DFT results

compound  case  functional  remark  share of the named motion in the band [%]
clean Mo(110)  band of the skeletal bend at CH bonded to two C and three Mo (the 2nd highest in wavenumber of 5 such; 2 modes per cell) at the reacting site after the step Pt(MeCp)Me3 → Pt(MeCp)Me2* + Me*, 1.1 nm² supercell  r2SCAN+rVV10  other bonds also changed, which the equation doesn't show; the product may have lower forms  28
a-SiO2 (4.1 OH/nm²)  band of the bend of OH bonded to Si (mixed with the torsion of OH bonded to Si; symmetric N-C stretch of CH3 bonded to N; the 3rd highest in wavenumber of 3 such; one mode per cell) at the reacting site after the step O-H* + SiMe2(NMe2)2 → O-SiMe(NMe2)2* + CH4, 1.5 nm² supercell  r2SCAN+rVV10  one small patch, and a learned potential made the glass; the product may have lower forms  37
NH2/NH-terminated β-Si3N4(0001) (6.0 NH2 nm⁻², 6.0 NH nm⁻²)  band of the wag of NH2 bonded to Hf and Si (mixed with the Si-N stretch of NH bonded to Hf and Si; the higher in wavenumber of 2 such; 2 modes per cell) at the reacting site after the step N-H* + N-HfCl3* → (N)2HfCl2* + HCl (earlier: HfCl4 binds at N-H and loses Cl as HCl), 1.5 nm² supercell  r2SCAN+rVV10  the product may have lower forms  30
clean Cu(111)  band of the bend of CH bonded to two C and Cu (mixed with the C-C stretch of CH bonded to two C and Cu; C-C stretch of CH bonded to two C; the highest in wavenumber of 8 such; 2 modes per cell) at the reacting site after the step RuCp2 → Ru(C5H5)* + C5H5*, 0.9 nm² supercell  r2SCAN+rVV10  the product may have lower forms  46
dimerized Si(100) slab (2×1 reconstruction, one terminal H per dimer atom)  band of the rock of CH3 bonded to O (mixed with the O-C stretch of CH3 bonded to O; 7 modes per cell) at the reacting site after the step Si-H* + Hf(OMe)4 → Si-Hf(OMe)3* + MeOH, 1.2 nm² supercell  r2SCAN+rVV10  the product may have lower forms  76
hydroxyl-terminated monoclinic HfO2(-111) with 2.3 terminal and 2.3 bridged OH per nm²  band of the rock of CH2 bonded to two C (mixed with the rock of CH3 bonded to C; one mode per cell) at the reacting site after the step O-H* + Ru(EtCp)(dmpd) → O-Ru(EtCp)* + Hdmpd (dmpd = 2,4-dimethylpentadienyl), 1.3 nm² supercell  r2SCAN+rVV10  the product may have lower forms  48
clean Ru(0001)  band of the skeletal bend at C bonded to Co, O and three Ru (one mode per cell) at the reacting site after the step CoCp(CO)2 → Co(C5H5)(CO)* + CO*, 1.0 nm² supercell  r2SCAN+rVV10  the product may have lower forms  35
a-InGaZnO4 (6.9 OH/nm²)  band of the skeletal bend at SiH2 bonded to N and O (mixed with the skeletal bend at N bonded to two C and Si; N-Si stretch of SiH2 bonded to N and O; one mode per cell) at the reacting site before the step O-H* + O-SiH2(NEt2)* → (O)2SiH2* + HNEt2 (earlier: SiH2(NEt2)2 binds at O-H and loses NEt2 as HNEt2), 1.2 nm² supercell  r2SCAN+rVV10  one small patch, and a learned potential made the glass  22